Simulation summary

NiPt3Si4 [Pm], As substituting for Si (next to 1 Ni, 5 Pt and 2 Si), 6.25% As by GGA-PBEsol => density of states N(E) averaged over approximately E_F ± 0.4 eV 0.287 states/eV per atom